DFT results

With PBE, we obtain for Al₃Ni₄Si (space group #146) a D_calc of 5.90 g/cm³, a signed distance to the hull of all other phases (positive above) of -8 meV/atom, an E_coh of 4.86 eV/atom and a N(EF) of 0.26 per eV per atom. Calculations on B₂IrOs₂Pa (space group #65) with PBEsol yield a D_calc of 17.40 g/cm³ and a N(EF) of 0.59 per eV per atom. With r2SCAN, we obtain for LiNi2Sn (space group Fm-3m) a D_calc of 7.69 g/cm³, a signed distance to the hull of all other phases (positive above) of 13 meV/atom, an E_coh of 3.76 eV/atom and a N(EF) of 0.57 per eV per atom. Experimentally, MoAl5 (phase not stated) has a density of 3.981 g/cm³ (X-ray). With PBE, we obtain for MoAl5 (space group R-3c) a D_calc of 4.12 g/cm³, a signed distance to the hull of all other phases (positive above) of 7 meV/atom, an E_coh of 4.14 eV/atom and a N(EF) of 0.24 per eV per atom. In the lab, AgF2 (Pbca) shows a density of 5.942 g/cm³ (293 K). With r2SCAN, we obtain for silver difluoride (space group #136) a D_calc of 5.55 g/cm³, a signed distance to the hull of all other phases (positive above) of 40 meV/atom and an E_coh of 2.83 eV/atom. Calculations on IrO3 (space group R-3c) with r2SCAN yield a D_calc of 9.38 g/cm³, an E_coh of 4.52 eV/atom and a N(EF) of 0.443 per eV per atom. Calculations on Ag₂F₁₀Li₃ (space group #35) with r2SCAN yield a D_calc of 3.58 g/cm³, a signed distance to the hull of all other phases (positive above) of 73 meV/atom and an E_coh of 3.15 eV/atom. As measured, KMnCl3 (tetragonal perovskite) has a density of 2.67 g/cm³ (flotation in toluene). Calculations on KMnCl3 (space group Pnma) with r2SCAN+U yield a D_calc of 2.67 g/cm³ and a signed distance to the hull of all other phases (positive above) of -12 meV/atom. With PBE, we obtain for TmNi2Sn (space group Fm-3m) a D_calc of 10.12 g/cm³, a signed distance to the hull of all other phases (positive above) of 33 meV/atom and a N(EF) of 0.69 per eV per atom. Calculations on Br₃Cs₄Na (space group #229) with r2SCAN+rVV10 yield a D_calc of 3.83 g/cm³ and an E_coh of 2.50 eV/atom. In experiments on CrI2 (phase not stated), the density is 5.1 g/cm³ (298 K) and the cohesive energy is 2.65 eV per atom (heats of formation). With r2SCAN+rVV10, we obtain for chromium diiodide (space group #148) a D_calc of 5.30 g/cm³, a signed distance to the hull of all other phases (positive above) of 59 meV/atom, an E_coh of 2.75 eV/atom and a N(EF) of 0.86 per eV per atom. Calculations on AlCuTe₅Zn₃ (space group #20) with r2SCAN yield a D_calc of 5.47 g/cm³ and an E_coh of 2.83 eV/atom.